Simulation summary

| compound | space group | system | functional | remark | ²⁷Al Fermi contact coupling A<sub>iso</sub> [MHz] | ²⁷Al anisotropic hyperfine constant b (A∥ = a + 2b) [MHz] |
|---|---|---|---|---|---|---|
| corundum (Al<sub>2</sub>O<sub>3</sub>) | - | Ge<sub>Al</sub>-Mg<sub>Al</sub> pair, charge -1, spin 1/2, about C3 symmetry, nucleus: Al with 6 O at 1.85 to 2.00 Å, 3.53 Å from the atom with the most spin, mean of 3 alike | HSE06 | this charge is never the stable one; the isotropic part lacks core polarization | 3.17 | 0.70 |
| wurtzite AlN | P6<sub>3</sub>mc | Ge<sub>Al</sub>-Hf<sub>Al</sub> pair, charge -1, spin 1/2, about Cs symmetry, nucleus: Al with 4 N at 1.88 to 1.90 Å, 5.3 Å from the atom with the most spin, mean of 2 alike | HSE06 | the isotropic part lacks core polarization | 9.98 | 0.73 |